DFT results

When Mo-doped polar orthorhombic (Pca2_1) HfO₂ with Mo on 6.25% of the cation sites and compensating vacancies on 3.12% of the cation sites (stress-free, Hf₂₉Mo₂O₆₄ SQS supercell, one configuration) is calculated with LDA (remark: not checked against measurements), the mean optical permittivity is 5.44. When monoclinic (P21/c) ZrO₂:Ge, 6.25% cation substitution, dopants in successive adjacent cation planes perpendicular to the polar phase's c direction (unstrained Zr₃₀Ge₂O₆₄ supercell) is calculated with HSE06 (remark: not checked against measurements), the mean optical permittivity is 4.48.